DFT results

At the r²SCAN, harmonic level, AlB<sub>2</sub>O<sub>6</sub>Sb (No. 148) shows a lowest zone-center optical phonon frequency from r2SCAN (imaginary modes shown as negative) of 122 cm⁻¹, a max. phonon frequency at q = 0 (r2SCAN, without NAC) of 1261 cm⁻¹, a lowest cell-doubling phonon frequency (r2SCAN, negative if imaginary) of -21 cm⁻¹, a softest unstable phonon frequency calculated with the r2SCAN functional (negative, or 0 if there is none) of -21 cm⁻¹ and a max. phonon freq. (r2SCAN) of 1384 cm⁻¹. According to r²SCAN, harmonic, the zirconium ruthenium carbide ZrRu<sub>3</sub>C (No. 221) has a lowest zone-center optical phonon frequency from r2SCAN (imaginary modes shown as negative) of 156 cm⁻¹, a max. phonon frequency at q = 0 (r2SCAN, without NAC) of 504 cm⁻¹, a lowest cell-doubling phonon frequency (r2SCAN, negative if imaginary) of 127 cm⁻¹, a softest unstable phonon frequency calculated with the r2SCAN functional (negative, or 0 if there is none) of 0 cm⁻¹, a max. phonon freq. (r2SCAN) of 727 cm⁻¹ and an avg. phonon freq. (DFT, r2SCAN) of 260 cm⁻¹. At the r²SCAN, harmonic level, the scandium indium selenide ScInSe<sub>2</sub> (No. 166) (element: In) shows a lowest zone-center optical phonon frequency from r2SCAN (imaginary modes shown as negative) of 42 cm⁻¹, a max. phonon frequency at q = 0 (r2SCAN, without NAC) of 270 cm⁻¹, a lowest cell-doubling phonon frequency (r2SCAN, negative if imaginary) of -8 cm⁻¹, a softest unstable phonon frequency calculated with the r2SCAN functional (negative, or 0 if there is none) of -15 cm⁻¹ and a max. phonon freq. (r2SCAN) of 291 cm⁻¹. According to r²SCAN, harmonic, BaCu2SnS4 (P3121) has a lowest zone-center optical phonon frequency from r2SCAN (imaginary modes shown as negative) of 44 cm⁻¹, a max. phonon frequency at q = 0 (r2SCAN, without NAC) of 358 cm⁻¹, a lowest cell-doubling phonon frequency (r2SCAN, negative if imaginary) of 24 cm⁻¹, a softest unstable phonon frequency calculated with the r2SCAN functional (negative, or 0 if there is none) of 0 cm⁻¹, a max. phonon freq. (r2SCAN) of 365 cm⁻¹ and an avg. phonon freq. (DFT, r2SCAN) of 174 cm⁻¹. At the r²SCAN, harmonic level, Ga<sub>2</sub>K<sub>2</sub>O<sub>7</sub>Sb<sub>2</sub> (No. 147) (at: M) shows a lowest zone-center optical phonon frequency from r2SCAN (imaginary modes shown as negative) of 35 cm⁻¹, a max. phonon frequency at q = 0 (r2SCAN, without NAC) of 909 cm⁻¹, a lowest cell-doubling phonon frequency (r2SCAN, negative if imaginary) of -9 cm⁻¹, a max. phonon freq. (r2SCAN) of 926 cm⁻¹ and a DFT-r2SCAN lowest phonon wavenumber at q = M (negative for an imaginary mode) of -9 cm⁻¹. At the r²SCAN, harmonic level, NdZnGa<sub>3</sub> intermetallic (No. 119) shows a lowest zone-center optical phonon frequency from r2SCAN (imaginary modes shown as negative) of 18 cm⁻¹, a max. phonon frequency at q = 0 (r2SCAN, without NAC) of 248 cm⁻¹, a lowest cell-doubling phonon frequency (r2SCAN, negative if imaginary) of 14 cm⁻¹ and a max. phonon freq. (r2SCAN) of 254 cm⁻¹. According to r²SCAN+D4, harmonic, Sb<sub>8</sub>Se<sub>3</sub> (No. 166) has a lowest zone-center optical phonon frequency from r2SCAN (imaginary modes shown as negative) of 19 cm⁻¹, a max. phonon frequency at q = 0 (r2SCAN, without NAC) of 187 cm⁻¹, a lowest cell-doubling phonon frequency (r2SCAN, negative if imaginary) of 13 cm⁻¹, a softest unstable phonon frequency calculated with the r2SCAN functional (negative, or 0 if there is none) of 0 cm⁻¹, a max. phonon freq. (r2SCAN) of 187 cm⁻¹ and an avg. phonon freq. (DFT, r2SCAN) of 102 cm⁻¹. At the r²SCAN, harmonic level, the scandium titanium nitride Sc<sub>5</sub>Ti<sub>3</sub>N<sub>8</sub> (No. 166) (element: Ti) shows a lowest zone-center optical phonon frequency from r2SCAN (imaginary modes shown as negative) of 196 cm⁻¹, a max. phonon frequency at q = 0 (r2SCAN, without NAC) of 686 cm⁻¹, a lowest cell-doubling phonon frequency (r2SCAN, negative if imaginary) of 157 cm⁻¹, a softest unstable phonon frequency calculated with the r2SCAN functional (negative, or 0 if there is none) of 0 cm⁻¹, a max. phonon freq. (r2SCAN) of 686 cm⁻¹ and an avg. phonon freq. (DFT, r2SCAN) of 393 cm⁻¹. According to r²SCAN, harmonic, the yttrium ruthenium germanide Y<sub>2</sub>Ru<sub>3</sub>Ge<sub>5</sub> (No. 72) (element: Y) has a lowest zone-center optical phonon frequency from r2SCAN (imaginary modes shown as negative) of -47 cm⁻¹, a max. phonon frequency at q = 0 (r2SCAN, without NAC) of 301 cm⁻¹, a lowest cell-doubling phonon frequency (r2SCAN, negative if imaginary) of 55 cm⁻¹, a softest unstable phonon frequency calculated with the r2SCAN functional (negative, or 0 if there is none) of -47 cm⁻¹ and a max. phonon freq. (r2SCAN) of 304 cm⁻¹. According to r²SCAN, harmonic, the calcium molybdenum oxide Ca<sub>3</sub>MoO<sub>6</sub> (No. 148) has a lowest zone-center optical phonon frequency from r2SCAN (imaginary modes shown as negative) of 112 cm⁻¹, a max. phonon frequency at q = 0 (r2SCAN, without NAC) of 778 cm⁻¹, a lowest cell-doubling phonon frequency (r2SCAN, negative if imaginary) of 79 cm⁻¹, a softest unstable phonon frequency calculated with the r2SCAN functional (negative, or 0 if there is none) of 0 cm⁻¹, a max. phonon freq. (r2SCAN) of 783 cm⁻¹ and an avg. phonon freq. (DFT, r2SCAN) of 345 cm⁻¹. At the r²SCAN, harmonic level, the titanium nitride Ti<sub>4</sub>N<sub>5</sub> (No. 87) shows a lowest zone-center optical phonon frequency from r2SCAN (imaginary modes shown as negative) of 92 cm⁻¹, a max. phonon frequency at q = 0 (r2SCAN, without NAC) of 640 cm⁻¹, a lowest cell-doubling phonon frequency (r2SCAN, negative if imaginary) of 84 cm⁻¹, a softest unstable phonon frequency calculated with the r2SCAN functional (negative, or 0 if there is none) of 0 cm⁻¹, a max. phonon freq. (r2SCAN) of 718 cm⁻¹ and an avg. phonon freq. (DFT, r2SCAN) of 407 cm⁻¹. According to r²SCAN, harmonic, Ba2SnS4 (P21/c) has a lowest zone-center optical phonon frequency from r2SCAN (imaginary modes shown as negative) of 29 cm⁻¹, a max. phonon frequency at q = 0 (r2SCAN, without NAC) of 379 cm⁻¹, a lowest cell-doubling phonon frequency (r2SCAN, negative if imaginary) of 16 cm⁻¹, a softest unstable phonon frequency calculated with the r2SCAN functional (negative, or 0 if there is none) of 0 cm⁻¹, a max. phonon freq. (r2SCAN) of 383 cm⁻¹ and an avg. phonon freq. (DFT, r2SCAN) of 160 cm⁻¹.